CuGaPb2 [I4/mcm], (001) surface by DFT (r2SCAN) -> workfunction 3.8 eV
Mg32CrV7O40 [P2/m] by r²SCANh -> volume per atom 9 Å^3/atom
Cu6P2Se5S3 [Pm] by DFT (r2SCAN) -> bulk modulus B 77 GPa
Rb2CoSi3O9 [P63/m] by DFT (r2SCAN) -> theoretical density 3.93 g/cm^3, cohesion energy 5.45 eV per atom
Al4Rh5Mo31 [#123] by DFT (r2SCAN) -> bulk modulus B 258 GPa
SrPdO3 [Cmcm] by hybrid DFT (HSE06) -> calculated direct band gap 2.11 eV, calculated band gap with SOC 2.12 eV
kotoite-type cadmium orthoborate by DD-r²SCANH with spin-orbit coupling -> DD-r2SCANH minimum direct gap minus fundamental gap 0.00 eV
Pd2Pt3Al2 [Ibam], (211) surface by DFT (r2SCAN) -> surface formation energy 1.8 J/m^2
W3Te2Se4 [#63] by r²SCAN+rVV10 -> minimum site-exchange energy of two unlike atoms 7.68 eV
Hf29InN40 [#12], neutral N-site vacancy, N-rich limit by DFT (r2SCAN) -> formation enthalpy 0.9 eV
Sr4As2O [#129] by DFT (r2SCAN) -> bulk modulus B 43 GPa
Hf7Al16NiO40 [#1] by r²SCAN0 -> volume per atom 11 Å^3/atom